Simulation summary

r2SCAN+rVV10 predicts that wurtzite BeO containing 25 at.% zinc relative to total cations (zero stress, single Be36Zn12O48 SQS, homogeneous polarization switching via the nonpolar h-BN-like phase) has a half of the polarisation reversal 2P_s along the c-axis of 111.7 μC/cm2, an average anion displacement relative to the cations of 1.110 Å and an effective anion charge averaged over the switching path of -1.98 e. r2SCAN+rVV10 gives wurtzite-type AlN substituted with magnesium on 6.25% of the cation sites and compensating nitrogen vacancies on 2.08% of the nitrogen sites (zero stress, single Al45Mg3N47 SQS, homogeneous polarization switching via the nonpolar h-BN-like phase) a half of the polarisation reversal 2P_s along the c-axis of 127.4 μC/cm2, an average anion displacement relative to the cations of 1.151 Å and an effective anion charge averaged over the switching path of -2.99 e.